Simulation summary

When an O atom (bonded to 1 In, 1 Ga and 2 Zn at 1.86 to 2.17 Å) (the higher in coupling of 2 such) in InGaZnO4 quenched into the amorphous state at 3 K ps⁻¹ (defect-free, quenched sample 1) is calculated with r²SCAN with semicore states (remark: such values missed their lab check; a learned potential made the glass), the ¹⁷O quadrupolar coupling constant C_Q is 2.82 MHz.